Simulation summary

Q: What does r2SCAN+rVV10 give for Y5Hf3N8 (space group R-3m)?
A: The equilibrium crystal shape (ECS) elongation is 1.01, the degree of flatness of the equilibrium particle shape is 1, the area fraction of the dominant facet family in the Wulff shape is 100 %, the area-averaged γ of the equilibrium crystal shape (ECS) is 1.59 J/m^2, the nanoparticle formation energy (size 5 nm) is -1.861 eV per atom and the sphericity of the equilibrium crystal shape is 0.81.

Task: estimate the r2SCAN meta-GGA result for rhombohedral LiTa(BO$_{3}$)$_{2}$ (space group R$\bar{3}$, rhombohedral).
Answer: volume 9.8 Å3/atom